Ti5Mo [P-1], (110) surface, 5.3 Å film; DFT-r2SCAN; mean distance to the nearest neighbour 2.556 Å; distance between the film's outermost nuclei 4.043 Å; shortest distance between two atoms 2.411 Å
GaSrZn [P6₃/mmc], Ag_{Zn} defect, 1 out of 8; DFT-HSE06; density of states within about 0.4 eV of the Fermi level 0.522 states/eV per atom
In2Sn3S7 [P21/m], neutral Sn vacancy (site 1 of 3), 48-atom cell; DFT-HSE06 (remark: doubtful); calculated widest gap near the Fermi level 0.619 eV
Hf₃PTe₃ [P2₁/m], (0 1 0)-oriented surface, film thickness 9.6 Å; rev-vdW-DF2; density of states within about 0.2 eV of the Fermi level 0.460 states/eV per atom
CrH₆Sc₂ [Fm3̄m], (1 1 1)-oriented surface, film thickness 11.2 Å; HISS; calculated smallest direct gap 1.926 eV
BiSbSe₃ [Pmn2₁], sheet, 2 ML; HSEsol; calculated band gap 1.20 eV
Ge₂LaNiRu [I4̄m2], neutral Ge_{Ru} defect, supercell size: 25 atoms, reference: pure elements; DFT-r2SCAN; formation energy 1.09 eV
Co₃InY₃ [Cmcm], neutral Co_{In} defect, 42-atom simulation cell; r2SCAN+rVV10; density of states within about 0.4 eV of the Fermi level 0.812 states/eV per atom; spin polarisation near the Fermi level -25.72 %; net spin moment of the cell 16.63 μB; largest spin moment on one atom 1.829 μB
AlC₄Ta₂Ti [P2/m], neutral Ti_{Al} defect, 32-atom simulation cell; DFT-PBEsol; density of states within about 0.4 eV of the Fermi level 0.247 states/eV per atom
Mg7In [C2/m]; DFT (LDA); density of states within about 0.4 eV of the Fermi level 0.419 states/eV per atom
FeNiO₆Sr₂ [Fm3̄m], neutral V_{O} defect, supercell size: 40 atoms, reference: pure elements; DFT-HSE06 (remark: doubtful: it includes the strain energy of another functional's geometry); formation energy -0.85 eV
A15 PtV₃ [Pm3̄n], Ga_{Pt} defect, 1 out of 8; BEEF-vdW; density of states within about 0.4 eV of the Fermi level 1.178 states/eV per atom
RbK2LaI6 [R3], neutral I vacancy (site 2 of 2), 30-atom cell, from the pure elements; DFT-HSE06 (remark: doubtful: it includes the strain energy of another functional's geometry); formation energy 3.55 eV
Mg₃Zr₂ [R3̄m], Nb_{Zr} defect, 1 out of 14; HISS; density of states within about 0.4 eV of the Fermi level 0.514 states/eV per atom
rhombohedral Sb₂Te₃, Si_{Te} defect (3-fold site), doped with 16.7% silicon; r2SCAN+rVV10; lattice constant a 4.155 Å; lattice constant c 30.70 Å; mean distance from the doped site to its 3 nearest neighbours 2.668 Å; change in volume per atom -7.138 %
AsBa₂BiCd [Cmc2₁], (1 0 0)-oriented surface, film thickness 9.4 Å; DFT-r2SCAN; ionization potential 3.30 eV